Calculated properties

| Compound | System | Functional | Remark | Result |
|---|---|---|---|---|
| H-terminated Si0.5Ge0.5(100)-(2×1) (one H per dimer atom) | reaction Ru(dmbd)(CO)3 → Ru(dmbd)(CO)2* + CO (Ru(dmbd)(CO)3 = tricarbonyl(2,3-dimethylbutadiene)ruthenium), supercell area 1.22 nm², p_gas = 10 Pa | transition-state theory on HSE06-D3(BJ)//r²SCAN+rVV10 | not checked against measurements; one random arrangement of the alloy; with estimated vibrations | −kB d ln k_des/d(1/T) of the gaseous product at 250 °C 0.10 eV; log10 of the rate coefficient for desorption of the gaseous product in s⁻¹ at 250 °C 11.5 |
| amorphous Si3N4 with 4.3 NH2 and 4.3 NH per nm², carrying the product of Ru(PhEt)(Et-chd) → Ru(PhEt)* + Et-chd | reaction Ru(PhEt)* + H2 → Ru(H2)* + PhEt (with the co-reactant's H-H bond parted), cell footprint 1.16 nm² | r²SCAN+rVV10 | not checked against measurements; a lower path may exist; from a constrained structure, not a true saddle; its edge-sharing tetrahedra may be unusually reactive; one patch of a glass that a learned potential made; the precursor's own reaction is doubtful; the reference surface relaxed to a lower form; the slab has a lower form; the surface rearranged as it relaxed | ETS relative to the separated reactants 0.66 eV |
| clean (100) surface of TiN | reaction [CH3O3S]* + Mo(CO)6 → [CH3O3S]Mo(CO)5* + CO at a full inhibitor layer of methanesulfonic acid (bound by MeSO3H → CH3SO3* + ½ H2; 5.6 per nm²), supercell area 1.78 nm², p_gas = 10 Pa | transition-state theory on rev-vdW-DF2//r²SCAN+rVV10 | not checked against measurements; with estimated vibrations | Arrhenius activation energy referenced to the adsorbed state at 250 °C 1.46 eV; decadic logarithm of the rate coefficient in s⁻¹ for reaction out of the adsorbed state at 250 °C -3.4; base-10 logarithm of the reverse rate coefficient in s⁻¹ at 250 °C 9.3; log10 of the reactive sticking coefficient at 250 °C -18.2 |
| HfO2(-111) (monoclinic, chlorinated, terminal Cl 2.3/nm², bridging Cl 6.9/nm²) | reaction Mo(PhEt)2 → Mo(PhEt)* + PhEt (Mo(PhEt)2 = bis(ethylbenzene)molybdenum), supercell area 1.31 nm², p_gas = 10 Pa | transition-state theory on optB88-vdW//r²SCAN+rVV10 | r2SCAN+rVV10 missed its lab check on sticking probabilities; a lower path may exist; a spin crossing wasn't calculated; an electron probably moves on adsorption; includes the strain of a crowded layer; the saddle may be that of another motion | Arrhenius activation energy referenced to the adsorbed state at 250 °C 1.59 eV; decadic logarithm of the rate coefficient in s⁻¹ for reaction out of the adsorbed state at 250 °C -1.9 |
| wurtzite-type CoO(0001) surface with a bridging OH coverage of 5.7 nm⁻² (model of the native oxide of Co) | reaction Mo(C6H6)2 → Mo(C6H6)* + C6H6, cell footprint 1.40 nm² | optB88-vdW//r²SCAN+rVV10 | not checked against measurements; this method nearly closes the oxide's gap | E_des of the gaseous product 0.06 eV |
| hydroxylated m-ZrO2(-111), bridging OH coverage 4.5 nm⁻² | reaction Ru(acac)2(CO)2 → Ru(acac)2(CO)* + CO (Ru(acac)2(CO)2 = bis(acetylacetonato)dicarbonylruthenium), cell footprint 1.33 nm² | HSE06-D3(BJ)//r²SCAN+rVV10 | r2SCAN+rVV10 missed its lab check on barriers; crowded by its periodic images; includes a rearrangement of the surface; the adsorbed molecule has a nearly broken bond | transition-state energy relative to the adsorbed state 2.66 eV |
| Si(100)-(2×1) with H-Si-Si-H surface dimers (one H per dimer atom) | reaction Si-H* + Hf(OiPr)4 → Si-Hf(OiPr)3* + iPrOH (Hf(OiPr)4 = tetraisopropoxohafnium), cell footprint 2.36 nm² | optB88-vdW//r²SCAN+rVV10 | not checked against measurements | reaction energy from the separated reactants to the adsorbed products -0.19 eV; overall energy change of reaction from isolated reactants to isolated products 0.37 eV; E_des of the gaseous product 0.56 eV |
| clean (110) surface of NiAl | MoF6 adsorbed, cell footprint 0.92 nm² | RPBE//r²SCAN+rVV10 | not checked against measurements; the adsorbed molecule has a nearly broken bond | molecular ΔE_ads (negative for binding) -1.20 eV |
| a-TiO2 with an OH site density of 4.1 sites/nm² | TiCl4 adsorbed on a full inhibitor layer of acetylacetone (enol) (bound by Hacac + OH* → C5H7O2* + H2O; 2.0 per nm²), less one molecule per cell,, cell footprint 1.46 nm² | transition-state theory on r²SCAN+rVV10 | not checked against measurements; a better pose may have been missed; one patch of a glass that a learned potential made; with estimated vibrations | Arrhenius activation energy for molecular desorption (250 °C) 0.96 eV; log10 of the prefactor of molecular desorption in s⁻¹ at 250 °C 17.3; log10 of the first-order rate constant for molecular desorption in s⁻¹ at 150 °C 5.8; log10 of the first-order rate constant for molecular desorption in s⁻¹ at 250 °C 8.0; log10 of the first-order rate constant for molecular desorption in s⁻¹ at 350 °C 9.5 |
| amorphous MoO3 with 4.1 OH per nm² (a model of molybdenum's native oxide), carrying the product of O-H* + MoO2(acac)2 → O-MoO2(acac)* + Hacac | reaction MoO2(acac)* + H2 → MoHO2* + Hacac, 1.46 nm² cell, gas at 10 Pa | transition-state theory on HSE06-D3(BJ)//r²SCAN+rVV10 | not checked against measurements; from a constrained structure, not a true saddle; one patch of a glass that a learned potential made; the precursor's own reaction is doubtful; with estimated vibrations | Arrhenius activation energy referenced to the adsorbed state at 250 °C 1.53 eV; decadic logarithm of the rate coefficient in s⁻¹ for reaction out of the adsorbed state at 250 °C -3.5; log10 of the reactive sticking coefficient at 250 °C -17.6 |
| a-InGaZnO4 with an OH site density of 6.9 sites/nm² | methoxo(methyl)bis(methylcyclopentadienyl)hafnium adsorbed, cell footprint 1.16 nm² | rev-vdW-DF2//r²SCAN+rVV10 | not checked against measurements; one patch of a glass that a learned potential made; the slab has a lower form | molecular ΔE_ads (negative for binding) -1.36 eV |
| clean (110) facet of Mo | MoO2Cl2 adsorbed on a full inhibitor layer of (dimethylamino)dimethyl(octyl)silane (bound by SiMe2(nOct)(NMe2) → SiC12H28N* + ½ H2; 2.6 per nm²), supercell area 1.54 nm², p_gas = 10 Pa | transition-state theory on optB88-vdW//r²SCAN+rVV10 | not checked against measurements; the adsorbed precursor is ionized, so this holds only at about one per cell; with estimated vibrations | base-10 logarithm of the equilibrium fractional coverage of the intact adsorbate at 400 °C, without reactions -2.4 |